Simulation summary

The (001) surface of Zr3Ni [Cmcm] (no spin) was studied in DFT (r2SCAN), where its WF equals 3.0 eV.
half-Heusler LaPtBi(100) surface was studied in r²SCAN+rVV10, where its WF equals 3.8 eV.
cubic ScMo3(100) surface [Pm-3n] was studied in DFT (r2SCAN), where its WF equals 3.7 eV.
β-ZrSi(131) surface [Cmcm] was studied in DFT-PBE, where its WF equals 3.5 eV.
FeB-type YPt(110) surface was studied in r²SCAN+rVV10, where its WF equals 3.4 eV.
Within r²SCAN+rVV10, the (101) surface of ZrPdGe [Pnma] is found to have a WF of 3.9 eV.
tetragonal AcAlGe(110) surface [I4_1md] was studied in DFT (r2SCAN), where its WF equals 3.3 eV.
tetragonal CsLaRu4As4(001) surface [P4/mmm] was studied in DFT-PBE, where its WF equals 1.1 eV.
The (110) surface of TiNiAs [F-43m] (no spin) was studied in r²SCAN+rVV10, where its WF equals 4.5 eV.
tetragonal Th2SbN2(001) surface [I4/mmm] was studied in r²SCAN+rVV10, where its WF equals 5.2 eV.
The (001) surface of YPdAs [P4/nmm] was studied in r²SCAN+rVV10, where its WF equals 2.7 eV.
Within r²SCAN+rVV10, tetragonal NbSiAs(001) surface [P4/nmm] is found to have a WF of 5.2 eV.
Within DFT (r2SCAN), cubic ZrIr2Zn(110) surface [Fm-3m] is found to have a WF of 4.5 eV.
Within DFT (r2SCAN), tetragonal ThRhBC(001) surface [P4/nmm] is found to have a WF of 3.0 eV.
orthorhombic SrMg2Pd(041) surface [Cmcm] was studied in r²SCAN+rVV10, where its WF equals 3.1 eV.
Within DFT (r2SCAN), rhombohedral KZrSe2(10-14) surface [R-3m] is found to have a WF of 2.9 eV.
The (11-22) surface of HfZr2 [P6/mmm] was studied in DFT (r2SCAN), where its WF equals 3.7 eV.
face-centered cubic Th(331) surface was studied in DFT-PBE, where its WF equals 3.1 eV. Experimentally, Th (fcc (α-Th), Fm-3m) has a work function of 3.4 eV.
Within DFT (r2SCAN), B2 MgAu(221) surface [Pm-3m] is found to have a WF of 3.9 eV.
Within DFT (r2SCAN), tetragonal CaThGe3(001) surface [P-4m2] is found to have a WF of 2.1 eV.
monoclinic BaSrPa2Ir4(001) surface [P2_1/m] was studied in DFT (r2SCAN), where its WF equals 1.9 eV.
Within DFT-PBE, cubic CeZr3(111) surface [Pm-3m] is found to have a WF of 3.7 eV.
Within DFT (r2SCAN), hexagonal Hf4CS(0001) surface [P6_3/mmc] is found to have a WF of 5.0 eV.
Within DFT (r2SCAN), monoclinic MgAu8(001) surface [C2/m] is found to have a WF of 5.2 eV.
hexagonal Hf4OS(0001) surface [P6_3/mmc] was studied in DFT (r2SCAN), where its WF equals 3.9 eV.
Within r²SCAN+rVV10, orthorhombic VRh(110) surface [Cmmm] is found to have a WF of 4.9 eV.
Within r²SCAN+rVV10, orthorhombic BaSr2Pt3(130) surface [Cmcm] is found to have a WF of 2.1 eV.
Within r²SCAN+rVV10, orthorhombic LaIrSb(010) surface [Pnma] is found to have a WF of 3.6 eV.
cubic LiCu(111) surface [Pm-3m] was studied in r²SCAN+rVV10, where its WF equals 3.4 eV.
The (11-20) surface of SrCu2 [P6/mmm] was studied in DFT-PBE, where its WF equals 3.1 eV.
cubic LaPt4In(110) surface [F-43m] was studied in DFT-PBE, where its WF equals 4.0 eV.
monoclinic WS3(20-1) surface [P2_1/m] was studied in r²SCAN+rVV10, where its WF equals 5.8 eV.